rev-vdW-DF2 predicts that gallium replacing lead (next to 2 Se and 4 Te) in ordered PbSn$_{2}$Se$_{1.5}$Te$_{1.5}$ (P2/m) (1 in 4) has a calculated HOMO-LUMO gap of 0.000 eV.
PBEsol predicts that ordered Cs$_{0.5}$Rb$_{0.5}$LaSi$_{4}$ (C2) has a density ρ of 4.239 g/cm^3, an average nearest-neighbor distance of 2.664 Å, a cell parameter a of 9.221 Å, a cell length b of 9.490 Å, a length of lattice vector c of 6.454 Å and an interaxial angle β in the conventional cell of 90.13 degrees.
r2SCAN+rVV10 predicts that a (001)-oriented surface of Ga$_{4}$Ni$_{3}$ (C2/m) (4.6 Å film) has a WF of 4.5 eV.
PET-OMat-S (machine-learned potential) gives WMo2Si6 (C222) (remark: without LO-TO splitting) an ω$_{max}$(Γ) of 414 1/cm.
PBEsol gives a (11$\bar{2}$0)-oriented surface of YLaO$_{3}$ (P3m1) (5.7 Å film) an ionization energy of 3.9 eV.
MACE-MPA-0 (machine-learned potential) gives NbBiAgLiO$_{6}$ (R3) a B$_{0}$ of 96 GPa.
PBEsol gives a (110)-oriented surface of tetrataenite (FeNi) (8.9 Å film) (remark: doubtful) a spin polarisation of the electronic states near the Fermi level of -70.02 %.
revPBE predicts that a (100)-oriented surface of AlIn$_{2}$Sc$_{3}$N$_{6}$ (C2/m) (14.3 Å film) has an EA of 3.1 eV.
PBE gives a slab model of the (001) surface of Cd (about 11 Å thick, with Zn for the outermost Cd) a mean density of states in a window of roughly ±0.2 eV centred on E$_{F}$ of 0.454 states/eV per atom.
r2SCAN gives SiC (P6$_{3}$/mmc) a mean density of states in a window of roughly ±0.4 eV centred on E$_{F}$ of 0.077 states/eV per atom.
r2SCAN predicts that Al$_{2}$Ti$_{3}$N$_{5}$ (C2/m) has a formation energy of -1.6 eV/atom.
PBEsol predicts that a (010)-oriented surface of BaNCSCl (P2$_{1}$/m) (4.6 Å film) has a surface energy σ of 0.2 J/m2.